Simulation summary

Compound & Space group & System & Method & Remark & Relative enthalpy ΔH vs. the I$\bar{4}$2d polymorph [meV atom⁻¹] \\
\hline
HgSiN2 & R-3m & at 2.5 GPa & PBE+rVV10L & doubtful: it includes the strain energy of another functional's geometry & 413.0 \\